r2SCAN gives a neutral C interstitial in Nb13Au3 (space group Pmmm) (32-atom cell) (remark: doubtful) a density of states within about 0.4 eV of the Fermi energy of 0.926 states/eV per atom.

BLYP gives a (010)-oriented orthorhombic Ag<sub>2</sub>AsSe<sub>3</sub> surface (space group Imm2) (thickness t = 18.0 Å) a density of states within about 0.2 eV of the Fermi energy of 0.448 states/eV per atom.

optB88-vdW predicts that a Sn-for-Te substitution in trigonal PtTe<sub>2</sub> (space group P-3m1) (on 1 of 18 sublattice sites) has a density of states within about 0.4 eV of the Fermi energy of 0.361 states/eV per atom.

HSE12s+SOC gives a Zn-for-Li substitution in cubic LaLi<sub>3</sub>Nb<sub>4</sub>O<sub>12</sub> (space group Im-3) (on 1 of 6 sublattice sites) a density of states within about 0.4 eV of the Fermi energy of 0.197 states/eV per atom.

r2SCAN predicts that an Au-for-Pt substitution (site 2 of 5) in tetragonal GaPt<sub>12</sub>Sn<sub>3</sub> (space group P4/mmm) (on 1 of 24 sublattice sites) has a lattice parameter a of 4.017 Å, a cell parameter along the c axis of 15.91 Å, an average distance from the dopant site to its 12 nearest neighbors of 2.852 Å and a relative variation of the volume per atom of 0.538 %.

WC gives Ga4AlSb5 (space group I-4) a m<sub>e</sub>* of 0.02 m₀.

HSE06 gives a (010)-oriented monoclinic Cs<sub>2</sub>Se<sub>4</sub>SrZn<sub>2</sub> surface (space group C2/m) (thickness t = 4.2 Å) a mean distance to the closest neighbouring atom of 2.660 Å, a vertical distance between the film's topmost and bottommost nuclei of 3.168 Å and a minimum interatomic distance of 2.299 Å.

HSE06 predicts that orthorhombic ordered Si<sub>1.5</sub>Ge<sub>0.5</sub>C (space group Cmc2<sub>1</sub>) has a volume of 13.1 Å³ per atom.

LDA gives a (10-10)-oriented trigonal GeInO<sub>3</sub> surface (space group P-31m) (thickness t = 13.9 Å) an electron affinity (EA) of 4.72 eV.

r2SCAN gives orthorhombic AgAl<sub>2</sub>SiSr (space group Imm2) a density of states within about 0.2 eV of the Fermi energy of 0.216 states/eV per atom.

PET-OMAD-S (machine-learned potential) gives a (010)-oriented monoclinic AsMo<sub>2</sub>S<sub>2</sub> surface (space group P2<sub>1</sub>/m) (thickness t = 7.9 Å) a surface energy γ of 1.40 J m⁻².

r²SCAN+rVV10 predicts that a freestanding sheet of monoclinic CoPtSe<sub>4</sub> (space group C2/m) (N = 2 layers) has a density of states within about 0.2 eV of the Fermi energy of 0.545 states/eV per atom.

LDA gives the (100) surface of Cs2ZrCl4Br2 (space group C2/m) (12.8 Å film) (remark: doubtful: it includes the strain energy of another functional's geometry) a surface energy γ of 0.15 J m⁻².

SOGGA predicts that orthorhombic GaGeLaZn<sub>2</sub> (space group Cmme) has a density of states within about 0.4 eV of the Fermi energy of 0.252 states/eV per atom.

vdW-DF predicts that an Al-for-Sn substitution (next to 11 Ag and 1 Sn) in monoclinic Ag<sub>8</sub>Sn<sub>3</sub> (space group C2/m) (on 1 of 9 sublattice sites) has a density of states within about 0.4 eV of the Fermi energy of 0.295 states/eV per atom.

r2SCAN gives a neutral Te vacancy (site 1 of 4) in BeZnTe2 (space group Cm) (32-atom cell) a calculated maximum bandgap in the neighbourhood of the Fermi energy of 2.088 eV and a calculated HOMO-LUMO energy gap ΔE<sub>HL</sub> of 2.088 eV.